[HSE] SnHgF6 in R-3, #148 (remark: without LO-TO splitting): maximum zone-center phonon frequency (no LO-TO splitting) = 609 cm⁻¹
[GGA-PBEsol] cubic diamond (C), uniaxial ε_[111] = +2.4%, ε⊥ = 0 (remark: without LO-TO splitting): maximum zone-center phonon frequency (no LO-TO splitting) = 1297 cm⁻¹; vs experiment: unstrained C (diamond, Fd-3m): highest zone-centre phonon = 1332.3 cm⁻¹ (triply degenerate, only first-order mode, Raman)
[r²SCAN] Ir2ZrCa in P4/mmm, #123 (remark: without LO-TO splitting): maximum zone-center phonon frequency (no LO-TO splitting) = 257 cm⁻¹
[PET-OMAD-S (machine-learned potential)] Ga3AlSb4 in Amm2, -1.2% uniaxial strain along [001] (remark: without LO-TO splitting): maximum zone-center phonon frequency (no LO-TO splitting) = 318 cm⁻¹
[r²SCAN] ScSi2TaO8 in I-4, #82 (remark: without LO-TO splitting): maximum zone-center phonon frequency (no LO-TO splitting) = 903 cm⁻¹
[GGA-PBEsol] ordered GaP0.25As0.5Sb0.25 in R3m, #160 (remark: without LO-TO splitting): maximum zone-center phonon frequency (no LO-TO splitting) = 351 cm⁻¹
[r²SCAN] Mg4CsP2As in P4/mmm, #123 (remark: without LO-TO splitting): maximum zone-center phonon frequency (no LO-TO splitting) = 355 cm⁻¹
[GGA-PBEsol] Sn2V2CGe3 in Pmm2 (remark: without LO-TO splitting): maximum zone-center phonon frequency (no LO-TO splitting) = 669 cm⁻¹
[GGA-PBEsol] Al3IrTa2 in P6_3/mmc, #194 (remark: without LO-TO splitting): maximum zone-center phonon frequency (no LO-TO splitting) = 545 cm⁻¹
[AM05] NaLa2TlTe4 in P2/m (remark: without LO-TO splitting): maximum zone-center phonon frequency (no LO-TO splitting) = 145 cm⁻¹
[HSE03+SOC] InMgCaNaBr6 in R3, #146 (remark: without LO-TO splitting): maximum zone-center phonon frequency (no LO-TO splitting) = 214 cm⁻¹
[LDA] AgAuCdGeTe4 in I-4 (remark: without LO-TO splitting): maximum zone-center phonon frequency (no LO-TO splitting) = 211 cm⁻¹
[PET-OMat-S (machine-learned potential)] K2CaZnSTe2 in Cm (remark: without LO-TO splitting): maximum zone-center phonon frequency (no LO-TO splitting) = 327 cm⁻¹
[LDA] ordered Cd0.75Hg0.25O in Pm-3m, #221 (remark: without LO-TO splitting): maximum zone-center phonon frequency (no LO-TO splitting) = 400 cm⁻¹
[r²SCAN] Mn7S3Te4 in Imm2, #44, with the lattice vectors of Zn7S3Te4 (remark: without LO-TO splitting): maximum zone-center phonon frequency (no LO-TO splitting) = 350 cm⁻¹
[PET-MAD-S 1.6 (machine-learned potential)] NbCsCl6 in R-3, #148, under 2 GPa (remark: without LO-TO splitting): maximum zone-center phonon frequency (no LO-TO splitting) = 366 cm⁻¹
[HSE12s] AlCuNiTi in F-43m, #216, -1% isotropic strain within the (001) plane (remark: without LO-TO splitting): maximum zone-center phonon frequency (no LO-TO splitting) = 320 cm⁻¹
[GGA-PBEsol] elpasolite Cs2KAlF6 in Fm-3m (remark: without LO-TO splitting): maximum zone-center phonon frequency (no LO-TO splitting) = 548 cm⁻¹
[r²SCAN] GaInAlBAs4 in Pm, #6, under 3 GPa (remark: without LO-TO splitting): maximum zone-center phonon frequency (no LO-TO splitting) = 588 cm⁻¹
[BEEF-vdW] Cu2PtHf in P4/mmm, #123 (remark: without LO-TO splitting): maximum zone-center phonon frequency (no LO-TO splitting) = 175 cm⁻¹
[r2SCAN+D3(BJ)] LaCa2C2 in R-3m, #166 (remark: without LO-TO splitting): maximum zone-center phonon frequency (no LO-TO splitting) = 390 cm⁻¹
[r2SCAN+D3(BJ)] ZrTiSe2Te2 in P3m1, -1% uniaxial strain along [11-20] (remark: without LO-TO splitting): maximum zone-center phonon frequency (no LO-TO splitting) = 285 cm⁻¹
[GGA-PBEsol] Zn2Rb2OSe2 in C2/m, #12 (remark: without LO-TO splitting): maximum zone-center phonon frequency (no LO-TO splitting) = 636 cm⁻¹
[PET-MAD-S 1.6 (machine-learned potential)] MoTa2V in P4/mmm, #123 (remark: without LO-TO splitting): maximum zone-center phonon frequency (no LO-TO splitting) = 254 cm⁻¹
[GGA-PBEsol] Re3Al2Si4 in C2 (remark: without LO-TO splitting): maximum zone-center phonon frequency (no LO-TO splitting) = 448 cm⁻¹
[LDA] BiIn2SbS4 in P2/m, #10 (remark: without LO-TO splitting): maximum zone-center phonon frequency (no LO-TO splitting) = 214 cm⁻¹
[MACE-MPA-0 (machine-learned potential)] epsilon-SnCu3 in Pmmn, #59, +3% shear, axes [010] and [100] (remark: without LO-TO splitting): maximum zone-center phonon frequency (no LO-TO splitting) = 196 cm⁻¹
[SevenNet-l3i5 (machine-learned potential)] InCdCrF6 in P312, #149 (remark: without LO-TO splitting): maximum zone-center phonon frequency (no LO-TO splitting) = 472 cm⁻¹
[r²SCAN] Nb2BC in Amm2, #38 (remark: without LO-TO splitting): maximum zone-center phonon frequency (no LO-TO splitting) = 603 cm⁻¹
[r²SCAN] LaLuY2O6 in Pm (remark: without LO-TO splitting): maximum zone-center phonon frequency (no LO-TO splitting) = 585 cm⁻¹
[PET-MAD-S 1.6+D3(BJ) (machine-learned potential)] CaCs2H2F2 in I4/mmm, #139 (remark: without LO-TO splitting): maximum zone-center phonon frequency (no LO-TO splitting) = 963 cm⁻¹
[r²SCAN] WRbCs2F6 in Fm-3m, #225 (remark: without LO-TO splitting): maximum zone-center phonon frequency (no LO-TO splitting) = 537 cm⁻¹